single gas-phase pair of neutral Be and V atoms, lowest-energy state found, zero impact parameter, as a function of c.m. collision energy; scalar-relativistic LDA (remark: not checked against measurements); internuclear separation at closest approach for E = 1 eV: 1.571 Å; internuclear separation at closest approach for E = 3 eV: 1.402 Å; internuclear separation at closest approach for E = 10 eV: 1.103 Å; internuclear separation at closest approach for E = 30 eV: 0.888 Å; internuclear separation at closest approach for E = 100 eV: 0.666 Å; internuclear separation at closest approach for E = 300 eV: 0.4586 Å
single gas-phase pair of neutral Mo and In atoms, lowest-energy state found, zero impact parameter, as a function of c.m. collision energy; scalar-relativistic ωB97M-V (remark: not checked against measurements); internuclear separation at closest approach for E = 1 eV: 2.207 Å; internuclear separation at closest approach for E = 3 eV: 2.041 Å; internuclear separation at closest approach for E = 10 eV: 1.773 Å; internuclear separation at closest approach for E = 30 eV: 1.509 Å; internuclear separation at closest approach for E = 100 eV: 1.201 Å; internuclear separation at closest approach for E = 300 eV: 0.938 Å
single gas-phase pair of neutral Ca and Cu atoms, lowest-energy state found, zero impact parameter, as a function of c.m. collision energy; scalar-relativistic CCSD(T) (remark: not checked against measurements); internuclear separation at closest approach for E = 1000 eV: 0.512 Å; internuclear separation at closest approach for E = 3000 eV: 0.3437 Å
an isolated pair of neutral Rb and W atoms, lowest electronic state found, head-on collision, by centre-of-mass energy; scalar-relativistic MP2 (remark: not checked against measurements; lacks spin-orbit coupling, which matters here); internuclear separation at closest approach for E = 3 eV: 2.063 Å; internuclear separation at closest approach for E = 10 eV: 1.757 Å; internuclear separation at closest approach for E = 30 eV: 1.482 Å; internuclear separation at closest approach for E = 100 eV: 1.187 Å
single gas-phase pair of neutral Ti and Ge atoms, lowest-energy state found, zero impact parameter, as a function of c.m. collision energy; scalar-relativistic CCSD(T) (remark: not checked against measurements); internuclear separation at closest approach for E = 3000 eV: 0.3691 Å
single gas-phase pair of neutral Fe and Xe atoms, lowest-energy state found, zero impact parameter, as a function of c.m. collision energy; scalar-relativistic LDA (remark: not checked against measurements); internuclear separation at closest approach for E = 1 eV: 2.131 Å; internuclear separation at closest approach for E = 3 eV: 1.890 Å; internuclear separation at closest approach for E = 10 eV: 1.636 Å; internuclear separation at closest approach for E = 30 eV: 1.386 Å; internuclear separation at closest approach for E = 100 eV: 1.101 Å; internuclear separation at closest approach for E = 300 eV: 0.865 Å
single gas-phase pair of neutral Sr and Hf atoms, lowest-energy state found, zero impact parameter, as a function of c.m. collision energy; scalar-relativistic r2SCAN (remark: not checked against measurements; lacks spin-orbit coupling, which matters here); internuclear separation at closest approach for E = 1 eV: 2.290 Å; internuclear separation at closest approach for E = 3 eV: 2.057 Å; internuclear separation at closest approach for E = 10 eV: 1.764 Å; internuclear separation at closest approach for E = 30 eV: 1.485 Å; internuclear separation at closest approach for E = 100 eV: 1.187 Å
single gas-phase pair of neutral C and S atoms, lowest-energy state found, zero impact parameter, as a function of c.m. collision energy; scalar-relativistic LDA (remark: not checked against measurements; the basis may hold a barely bound electron too tightly); internuclear separation at closest approach for E = 3000 eV: 0.1726 Å
single gas-phase pair of neutral V and Co atoms, lowest-energy state found, zero impact parameter, as a function of c.m. collision energy; scalar-relativistic Hartree-Fock (remark: not checked against measurements); internuclear separation at closest approach for E = 10 eV: 1.521 Å; internuclear separation at closest approach for E = 30 eV: 1.166 Å; internuclear separation at closest approach for E = 100 eV: 0.905 Å; internuclear separation at closest approach for E = 300 eV: 0.696 Å; internuclear separation at closest approach for E = 1000 eV: 0.511 Å; internuclear separation at closest approach for E = 3000 eV: 0.3498 Å
single gas-phase pair of neutral Mo and Pd atoms, lowest-energy state found, zero impact parameter, as a function of c.m. collision energy; scalar-relativistic LDA (remark: not checked against measurements); internuclear separation at closest approach for E = 1000 eV: 0.686 Å; internuclear separation at closest approach for E = 3000 eV: 0.487 Å
single gas-phase pair of neutral Ne and Se atoms, lowest-energy state found, zero impact parameter, as a function of c.m. collision energy; scalar-relativistic LDA (remark: not checked against measurements); internuclear separation at closest approach for E = 1000 eV: 0.439 Å; internuclear separation at closest approach for E = 3000 eV: 0.2884 Å
an isolated pair of neutral He and Ru atoms, lowest electronic state found, head-on collision, by centre-of-mass energy; scalar-relativistic r2SCAN (remark: not checked against measurements); internuclear separation at closest approach for E = 1000 eV: 0.2678 Å; internuclear separation at closest approach for E = 3000 eV: 0.1505 Å